DFT results

Compound, Symmetry, System, Theory, Result
V3Cu, Pm-3m, -, r2SCAN, density of electronic states g(E) within roughly 0.2 eV on either side of the Fermi level 1.562 states/eV per atom; average band velocity magnitude at EF 2.374 10⁵ m/s
Ti3NbC2N2, R3m, -4.5% uniaxial strain along [11-20], r2SCAN, density of electronic states g(E) within roughly 0.2 eV on either side of the Fermi level 0.353 states/eV per atom; strain energy 31.83 meV per atom; uniaxial stress (tension positive) -22.61 GPa
NbCo2NiSi5, P3m1, +0.5% uniaxial strain along [1-100], r2SCAN, density of electronic states g(E) within roughly 0.2 eV on either side of the Fermi level 0.215 states/eV per atom; strain energy 0.210 meV per atom; uniaxial stress (tension positive) 1.148 GPa
MoS2, P63mc, -, TPSS, density of electronic states g(E) within roughly 0.2 eV on either side of the Fermi level 0.406 states/eV per atom
MnGe2, C2/m, -, PBEsol, density of electronic states g(E) within roughly 0.2 eV on either side of the Fermi level 0.591 states/eV per atom; spin polarization P close to the Fermi level -17.69 %; highest spin moment of any atom 0.235 μB
ScSbS, P4/nmm, +4.5% uniaxial strain along [001], HSE12, density of electronic states g(E) within roughly 0.2 eV on either side of the Fermi level 0.070 states/eV per atom
Fe7Ni, Pmmm, -, LDA, density of electronic states g(E) within roughly 0.2 eV on either side of the Fermi level 0.922 states/eV per atom; spin polarization P close to the Fermi level -26.90 %; highest spin moment of any atom 2.696 μB
Ru4Ni5, I4/mmm, -, r2SCAN, density of electronic states g(E) within roughly 0.2 eV on either side of the Fermi level 1.452 states/eV per atom; G_VRH 122.3 GPa; Hill-averaged Young's modulus 318.1 GPa; second-order elastic constant C11 454.9 GPa; second-order elastic constant C12 127.8 GPa; second-order elastic constant C13 204.2 GPa
In3GaNAs3, R3m, -, SCAN+rVV10, density of electronic states g(E) within roughly 0.2 eV on either side of the Fermi level 0.118 states/eV per atom
L12 TiPd3, -, -, r2SCAN, density of electronic states g(E) within roughly 0.2 eV on either side of the Fermi level 0.501 states/eV per atom; average band velocity magnitude at EF 2.273 10⁵ m/s
AgSnSb, P3m1, +1% biaxial strain in the (0001) plane, PBEsol+SOC, density of electronic states g(E) within roughly 0.2 eV on either side of the Fermi level 0.456 states/eV per atom; average band velocity magnitude at EF 8.478 10⁵ m/s
NiCuAl2, P4/mmm, -, PBEsol, density of electronic states g(E) within roughly 0.2 eV on either side of the Fermi level 0.234 states/eV per atom; average band velocity magnitude at EF 8.991 10⁵ m/s
YPdGeSi, Cmcm, +0.5% biaxial strain in the (010) plane, PBEsol, density of electronic states g(E) within roughly 0.2 eV on either side of the Fermi level 0.316 states/eV per atom; strain energy 0.200 meV per atom; average in-plane stress (σxx + σyy)/2 (tensile > 0) 0.404 GPa
Y3PdZn2, P4/mmm, -, WC, density of electronic states g(E) within roughly 0.2 eV on either side of the Fermi level 0.703 states/eV per atom
HfGe, Immm, -, vdW-DF3-opt1, density of electronic states g(E) within roughly 0.2 eV on either side of the Fermi level 0.858 states/eV per atom; average band velocity magnitude at EF 3.693 10⁵ m/s
CaMgNiGa2, P4/mmm, at 6 GPa, HSE06, density of electronic states g(E) within roughly 0.2 eV on either side of the Fermi level 0.333 states/eV per atom